compound  space group  theory  mean density of states in a window of roughly ±0.4 eV centred on EF [states/eV per atom]  spin polarisation of the electronic states near the Fermi level [%]  largest atomic spin magnetic moment [μB]
TiCuAl  Amm2  DFT (r2SCAN)  0.513  -3.19  1.198